DFT results

Within optB88-vdW, Ba6O5F [C2/m, No. 12] (remark: doubtful: it includes the strain energy of another functional's geometry) is found to have a formation energy per atom of -3.04 eV per atom.
A Sb-for-Se substitution (site 3 of 3) in Sn2Hf3S7Se3 [P3m1, No. 156] (site fraction 1/9) was studied in r2SCAN+rVV10 (remark: doubtful: it includes the strain energy of another functional's geometry), where its ΔE_sub equals 1.89 eV.
Ni2Re5MnY4Si8 [I-42m, No. 121] was studied in PBEsol+DMFT, where its long-time d-shell moment in the paramagnet (maximum over sites) equals 2.665 Bohr magnetons and its largest unscreened (instantaneous) d-shell local moment equals 3.026 Bohr magnetons.
Sn substituting for Hf in Hf3N [P6322] (1 in 18) was studied in HSE06, where its electronic DOS in a window of about ±0.4 eV centered on the Fermi energy equals 0.318 states/eV per atom.